Calculated properties

compound, symmetry, case, functional, minimum Pt–Pt nearest-neighbor distance [Å], minimum interatomic distance r_min for Pt-Cu pairs [Å], minimum Cu–Cu nearest-neighbor distance [Å]
Cu, Fm-3m, "platinum atoms randomly occupying copper lattice sites, 12.0 for every 100 atomic sites of the perfect crystal", DFT (PBEsol), 2.60, 2.50, 2.45